Ta4ZnGeC2 (P-6m2), on the lattice of V4ZnGeC2
functional: TM
average DOS within approximately ±0.2 eV of the Fermi level: 0.423 states/eV per atom